Calculated properties

ZrSb [Cmcm], neutral Sb-site vacancy (V_{Sb}) (9-fold site), 36-atom cell, Sb-rich growth conditions / SOGGA (remark: doubtful: it includes the strain energy of another functional's geometry) / formation energy 3.56 eV